Calculated properties

[r²SCAN+rVV10] unsupported (211) nanosheet comprising 5 cationic layers of antipolar Pbca-HfO2, H2O adsorbed on both surfaces at 4 per 89 Å² each, indexed to lattice parameters 10.0, 5.2 and 5.0 Å (remark: not checked against measurements): surface stress along the 7.25 Å cell edge (tensile positive) = 2.05 N/m, tension-positive surface stress at right angles to the cell's 7.25 Å side = 2.42 N/m, magnitude of the shear component of the surface stress along the 7.25 Å axis = 0.20 N/m